Calculated properties

r2SCAN meta-GGA predicts that the (102) surface plane of Cr₆Ti₅MgGe₆ (Amm2) has a surface energy per unit area of 1.82 J/m2. r2SCAN+rVV10 predicts that the (102̄) surface plane of VNbS₆ (Pm) (remark: may be polar) has a surface energy per unit area of 0.32 J/m2. r2SCAN meta-GGA predicts that the (211) surface plane of SrNaAs (P4/nmm) has a surface energy per unit area of 0.60 J/m2. r2SCAN+rVV10 predicts that the (20-21) surface of wurtzite MgTe (P63mc) (remark: perhaps lowered by a distortion) has a surface energy per unit area of 0.58 J/m2. r2SCAN meta-GGA gives the (011̄5) surface plane of ZrScO₃ (R32) a surface energy per unit area of 1.30 J/m2. r2SCAN+rVV10 predicts that the (502) surface plane of GaSe (P4₂/ncm) has a surface energy per unit area of 0.59 J/m2. r2SCAN+rVV10 gives the (112) surface plane of Au₃CuTe₄ (C2/m) (remark: perhaps lowered by a distortion) a surface energy per unit area of 0.27 J/m2. r2SCAN+rVV10 gives the (103) surface plane of Cd₄TeSeS₂ (I4̄2m) a surface energy per unit area of 0.61 J/m2. r2SCAN meta-GGA predicts that the (221) surface of Ni3Cu (Pm-3m) has a surface energy per unit area of 2.23 J/m2. r2SCAN+rVV10 predicts that the (010) surface plane of Si₂Te (Cmcm) has a surface energy per unit area of 0.17 J/m2. r2SCAN+rVV10 gives the (10-11) surface of RbBC8 (P-62m) a surface energy per unit area of 1.30 J/m2. r2SCAN+rVV10 predicts that the (100) surface of Cs3SbTe4 (I-43m) has a surface energy per unit area of 0.25 J/m2. r2SCAN+rVV10 predicts that the (0001) surface plane of NbZr₃Se₈ (R3̄m) has a surface energy per unit area of 0.15 J/m2. r2SCAN meta-GGA gives the (111) surface plane of CdNa₄OF₄ (P4/mmm) a surface energy per unit area of 0.53 J/m2. r2SCAN meta-GGA predicts that the (101̄0) surface plane of Li₂O (P6̄2m) has a surface energy per unit area of 0.69 J/m2. r2SCAN meta-GGA gives the (211) surface plane of MnMo (Fd3̄m) a surface energy per unit area of 2.54 J/m2.